Computed values

Co7O8 (space group P1, No. 1) by r2SCAN+U → bulk modulus B 103 GPa
AgAlBe3O5 (space group P-3m1, No. 164) by r²SCAN → V/N 8.5 Å3/atom
Ag2STeTl2 (space group P21/m, No. 11) by r²SCAN → magnetic moment 0.00 μ_B/atom
CuAu-ordered Ga2AsP (space group P-4m2) by r2SCAN+rVV10 → calculated density 4.79 g/cc, formation energy with respect to competing phases 8 meV/atom, cohesive energy (E_coh) 3.64 eV per atom
niningerite (MgS), temperature: 300 by Boltzmann equation in r2SCAN+rVV10 → r²SCAN+rVV10 κ_l,avg at T = 300 K 19.0 W/m·K, worst-direction phonon thermal conductivity k_ph at 300 K (Boltzmann transport, r2SCAN) 19.05 W/m·K, κ_L anisotropy (max/min) at 300 K from the r²SCAN phonon BTE 1.00, average phonon linewidth-to-frequency ratio at 300 K from the Boltzmann transport equation with r2SCAN 1.21 %, wave-like tunneling fraction of the lattice thermal conductivity at 300 K from the Boltzmann transport equation with r2SCAN 0.98 %
Hf4Mo2NOZr2 (space group I4/mmm, No. 139) by r²SCAN → formation energy with respect to competing phases 55 meV/atom, N(E_F) 0.88 per eV per atom
Li2O3Pt (space group Fddd, No. 70) by r²SCAN → V/N 9.3 Å3/atom
Si4TeS2 (space group Pmn21) by r2SCAN+rVV10 → bulk modulus B 26 GPa
MgN4Sc2Zr (space group P4/mmm, No. 123), spin-orbit: if heavy by phonons alone in r2SCAN, at 300 K → phonon-limited electrical resistivity at 300 K 121.20 μΩ·cm, electronic mean free path ℓ at T = 300 K from r²SCAN, with any spin–orbit coupling correction included 7.2 nm
Bi12Mo3O36Te2W (space group P1, No. 1) by GGA-PBEsol → formation energy from the elements -1.53 eV per atom
AlCuF5 (space group C2/c, No. 15) by r2SCAN+U → bulk modulus B 61 GPa
Al3Ti (space group I4/mmm, No. 139) by r²SCAN → V/N 15.6 Å3/atom